Simulation summary

clean (110) surface of tantalum, surface Ta atom (bonded to H and 10 Ta, and to Si of the adsorbate; 0.1 Å above the adsorbate-free surface's top heavy atom; Ta-Ta 2.85 to 3.37 Å, Ta-adsorbate Si 2.93 Å; one of 2 alike) beside reacted Si2H6 (split into H2Si2 (on Ta) and 4 × H (on Ta)), 0.81 nm⁻² coverage by RPBE ΔSCF on r2SCAN+rVV10 geometries (remark: its lab check passed, but had no case like this; other products may be lower) => Ta 4f7/2 core-level binding energy (CLBE, Fermi-level reference, aligned to one measured peak) 22.12 eV, Ta 4f7/2 chemical shift referenced to the substrate's own Ta 4f7/2 line 0.55 eV